Simulation summary

Compound & System & Theory & Remark & Result \\
\hline
free-standing (100) slab of monoclinic (P21/c) Hf$_{0.5}$Zr$_{0.5}$O$_{2}$ with 6 cation layers & Hf and Zr in alternate planes, bare & r²SCAN+rVV10 & not checked against measurements & mean bond length of O bound to 2 cations (at the surface) 1.97 Å; mean Bader charge of O bound to 2 cations (at the surface) -1.21 e; mean bond length of O bound to 4 cations (at the surface) 2.24 Å; mean Bader charge of O bound to 4 cations (at the surface) -1.38 e \\
free-standing (010) slab of monoclinic (P21/c) HfO$_{2}$ with 5 cation layers & bare & r²SCAN+rVV10 & not checked against measurements; it may have no barrier to the lower form; only metastable & mean bond length of O bound to 2 cations (at the face with the lower vacuum level) 2.00 Å; mean Bader charge of O bound to 2 cations (at the face with the lower vacuum level) -1.25 e; mean bond length of O bound to 3 cations (at the face with the lower vacuum level) 2.15 Å; mean Bader charge of O bound to 3 cations (at the face with the lower vacuum level) -1.31 e; mean bond length of O bound to 4 cations (at the face with the lower vacuum level) 2.21 Å; mean Bader charge of O bound to 4 cations (at the face with the lower vacuum level) -1.35 e \\
a free-standing (111) film of 5 cation layers cut from monoclinic (P21/c) ZrO2 & with 1 H2O taken up on each face per 49 Å² cell & r²SCAN+rVV10 & not checked against measurements & mean bond length of O bound to 2 cations (at the surface) 2.03 Å; mean Bader charge of O bound to 2 cations (at the surface) -1.28 e; mean bond length of O bound to 3 cations (at the surface) 2.15 Å; mean Bader charge of O bound to 3 cations (at the surface) -1.33 e; mean bond length of O bound to 4 cations (at the surface) 2.21 Å; mean Bader charge of O bound to 4 cations (at the surface) -1.35 e \\